Task: estimate the HSE06 hybrid DFT result for F-site S (S<sub>F</sub>) in C<sub>15</sub>H<sub>13</sub>F [#9].
Answer: ε(+/0) − E<sub>v</sub> 0.14 eV, donor ionization energy (+/0) 4.09 eV, acceptor ionization energy (0/-) 2.48 eV and E<sub>c</sub> − ε(0/-) 1.75 eV

Task: estimate the r2SCAN+rVV10 with HSE06 band edges result for N on O's site in α-V2O5 [Pmmn] (site 4e at 0.25 0.1 0.49).
Answer: emission FWHM at room temperature for hole capture in charge state -1 0.63 eV

Q: What does r2SCAN+rVV10 give for CdInPSe (11-20) [#160] (CdInPSe-terminated, with CdInPSe beneath)?
A: The E<sub>surf</sub> is 0.65 J m⁻².

Task: estimate the r2SCAN with HSE06 band edges result for Ta on Zr's site in BaZr2F10 [C2/c].
Answer: zero-phonon transition energy for hole capture by the q = 0 defect 6.39 eV, lattice relaxation energy for hole capture by the 0 charge state 1.52 eV, mean energy of the phonons coupled to hole capture by a centre of charge 0 66 meV, Huang–Rhys factor (lower bound) for hole capture in the 0 charge state 23.0, classical barrier for nonradiative hole capture in charge state 0 3.91 eV and PL band maximum ħω_max for radiative capture of a VBM hole in charge state 0 4.87 eV

Q: What does r2SCAN meta-GGA give for a random alloy of Gd0.75Er0.25VO4 [I41/amd]?
A: The E<sub>mix</sub> is 1.4 meV/atom, the regular-solution coefficient of the mixing energy is 0.045 eV per shared site, the net spin magnetization excluding the 4f moments of erbium is 0.00 μB/atom, the density is 5.61 g/cm3 and the relative volume deviation from Vegard's law is 0.0 %.

Task: estimate the r2SCAN meta-GGA result for ErMn<sub>2</sub>Si<sub>2</sub> (001) [#139] (terminated by a half-occupied layer of Er, with Si beneath).
Answer: mean in-plane tensile surface stress 0.5 N/m

Task: estimate the r2SCAN with HSE06 band edges result for a Se antisite on the Zn site (Se<sub>Zn</sub>) in CdZn<sub>4</sub>Se<sub>5</sub> [#119] (on the 4e position, fractional coordinates 0, 0, 0.2) (remark: further charges may be stable).
Answer: number of unpaired electrons in the +2 charge state 0.00, number of unpaired electrons in the +1 charge state 1, number of unpaired electrons in the 0 charge state 0.00 and number of unpaired electrons in the -2 charge state 0.00

Task: estimate the r2SCAN with HSE06 band edges result for an O monovacancy (V<sub>O</sub>) in Sr<sub>2</sub>O(CN<sub>2</sub>) [#166] (in the growth limit that most favours this defect) (remark: further charges may be stable).
Answer: E<sub>f</sub>(q = +2, E<sub>F</sub> = E<sub>VBM</sub>) -4.11 eV, E<sub>f</sub>(q = +1, E<sub>F</sub> = E<sub>VBM</sub>) -2.40 eV and E<sub>f</sub>(q = 0, E<sub>F</sub> = E<sub>VBM</sub>) 0.92 eV

Q: What does HSE06 hybrid DFT give for GaCrSe<sub>3</sub> [#11]?
A: The computed monolayer band gap is 1.54 eV.

Task: estimate the HSE06 hybrid DFT result for Ga-site Zn (Zn<sub>Ga</sub>) in wurtzite GaN [#186].
Answer: total magnetic moment in charge state 0 1 μB and total magnetic moment in charge state -1 0 μB

Q: What does r2SCAN meta-GGA give for YSc<sub>3</sub>O<sub>6</sub> (111) [#206] (terminated by 3 O, with 6 O beneath, from the bulk band edges)?
A: The ionization energy is 6.43 eV.

Task: estimate the r2SCAN meta-GGA result for YScN<sub>2</sub> (10-17) [#166] (terminated by a half-occupied layer of Sc, with N beneath, from the bulk band edges).
Answer: ionization energy 2.93 eV